Computed values

1. the reaction Ru(MeCp)2* + O* → Ru(cyclo[C(CH2)CHCHCHCH])(MeCp)* + OH* on Ru(0001) precovered with 7.5 O per nm², 1.59 nm² cell: r²SCAN+rVV10//rev-vdW-DF2 (remark: the same calculation in rev-vdW-DF2 missed its lab check on clean surfaces' barriers) reaction barrier referenced to the separately adsorbed reactants 1.70 eV